Calculated properties

When Hg incorporated into GaN is calculated with VASP (PBE+U), the barrier to hole capture is 0.427 eV and the radiative electron capture coefficient is 0.365 10⁻¹³ cm³/s.
We ran DFT (r2SCAN) on Ru2Pd2Pt [P-3m1] and found that its formation energy is 0.0 eV per atom.